DFT results

crystal & system & method & remark & result \\
\hline
amorphous InGaZnO4 (cooled at 270 K/ps) & O atom (bonded to 2 Ga and 1 Zn at 1.86 to 1.97 Å), defect-free, quenched sample 4 & LAK on r2SCAN geometries & such values missed their lab check; a learned potential made the glass & oxygen-17 quadrupolar coupling C_Q 4.35 MHz \\
Ta_2 cluster adsorbed on the α-cristobalite SiO$_2$(101) surface at a coverage of 4.9 single silanols/nm² & unreacted with the surface & DFT-PBEsol & the same calculation in r2SCAN+rVV10 missed its lab check; may include a change of the surface itself; rests on an intact structure that is metastable against reacting with the surface & energy of the heaped or upright form less the flat-lying form 0.69 eV \\